DFT results

## cubic ZrN (#225), S randomly substituted for N, N-site fraction 24%, overall site fraction 12.0/100
GGA-PBEsol results
shortest distance from S to the nearest S: 3.01 Å
shortest distance from S to the nearest N: 3.14 Å
shortest distance from S to the nearest Zr: 2.37 Å
shortest distance from N to the nearest N: 3.12 Å
shortest distance from N to the nearest Zr: 2.12 Å
shortest distance from Zr to the nearest Zr: 2.85 Å